ReNbO6 (I4, #79) by r2SCAN+rVV10 → energy above the lowest-energy combination of other phases 22 meV atom⁻¹
Ag3Rb3As2 (R-3m, #166) by r2SCAN+rVV10 → energy above the lowest-energy combination of other phases -40 meV atom⁻¹
ordered Cd0.5Zn0.5Se (P3m1, #156) by r2SCAN+rVV10 → energy above the lowest-energy combination of other phases 26 meV atom⁻¹
Chevrel phase InMo6Se8 (R-3) by r2SCAN → energy above the lowest-energy combination of other phases 32 meV atom⁻¹, Fermi-level density of states 0.63 per eV per atom
NaAsTe2 (R-3m) by r2SCAN+rVV10 → energy above the lowest-energy combination of other phases 43 meV atom⁻¹
SrSbS2Cl (Pnma, #62) by r2SCAN+rVV10 → energy above the lowest-energy combination of other phases 39 meV atom⁻¹
Cd5Te4Cl2 (C2/c, #15) by r2SCAN+rVV10 → energy above the lowest-energy combination of other phases 19 meV atom⁻¹
SnKCsClF3 (Pnma, #62) by r2SCAN+rVV10 → energy above the lowest-energy combination of other phases 35 meV atom⁻¹
Ti4Pb3SrO12 (I4mm, #107) by HSE06 → energy above the lowest-energy combination of other phases 4 meV atom⁻¹
GeOsS (Pmn2_1, #31) by r2SCAN → energy above the lowest-energy combination of other phases 12 meV atom⁻¹
ordered Rb0.5Na0.5TaO3 (Pmm2, #25) by r2SCAN → energy above the lowest-energy combination of other phases 28 meV atom⁻¹
Ga2CuLiTe4 (I-4, #82) by HSE06 → energy above the lowest-energy combination of other phases 6 meV atom⁻¹
KHBr2 (I4/mcm, #140) by r2SCAN+rVV10 → energy above the lowest-energy combination of other phases -25 meV atom⁻¹
LiGe2S (P-3m1, #164) by HSE06 → energy above the lowest-energy combination of other phases 42 meV atom⁻¹
ordered Cs0.5K0.5CuO (Amm2, #38) by r2SCAN+rVV10 → energy above the lowest-energy combination of other phases 45 meV atom⁻¹
PtIrRa4 (R-3m, #166) by r2SCAN → energy above the lowest-energy combination of other phases 71 meV atom⁻¹, Fermi-level density of states 0.51 per eV per atom
SnBrCl (Pnma) by r2SCAN+rVV10 → energy above the lowest-energy combination of other phases 24 meV atom⁻¹
BaTl2 (Imma) by r2SCAN → energy above the lowest-energy combination of other phases 12 meV atom⁻¹
MgTl2SiSe4 (Cm, #8) by r2SCAN+rVV10 → energy above the lowest-energy combination of other phases 28 meV atom⁻¹
AuSrBaLi (Pmmn, #59) by r2SCAN → energy above the lowest-energy combination of other phases 19 meV atom⁻¹, Fermi-level density of states 0.62 per eV per atom
IrTlCs2Br6 (Fm-3m, #225) by r2SCAN → energy above the lowest-energy combination of other phases 7 meV atom⁻¹
ZnBeSc2 (Fm-3m, #225) by r2SCAN → energy above the lowest-energy combination of other phases 63 meV atom⁻¹, Fermi-level density of states 0.71 per eV per atom
PbBrCl3 (P-1, #2) by r2SCAN+rVV10 → energy above the lowest-energy combination of other phases 31 meV atom⁻¹
TaNa3Te4 (I-43m, #217) by r2SCAN+rVV10 → energy above the lowest-energy combination of other phases 47 meV atom⁻¹